According to HSE06 on HSE06+D3(BJ) geometries, a Hf atom (bonded to 1 H at 1.89 Å and 5 O at 2.04 to 2.12 Å; bonded to the added H; 5.4 Å into the amorphous HfO2 from the interface) at interstitial H (charge -1; 6.6 Å into the amorphous HfO2 from the interface) in a stack of a-HfO$_{2}$ on monolayer WSe$_{2}$ (remark: one small model of the interface; includes a wider rearrangement of the stack) has an IAO partial charge on Hf in the ground state of 1.48 e.

According to HSE06 hybrid DFT, a Hf atom (bonded to 6 O at 1.98 to 2.21 Å; 2.1 Å from the defect's centre; 6.8 Å into the amorphous HfO2 from the interface) at an O vacancy (charge +2; 6.6 Å into the amorphous HfO2 from the interface) in a stack of HfO$_{2}$/Si(001) (remark: one small model of the interface) has an IAO partial charge on Hf in the ground state of 1.56 e.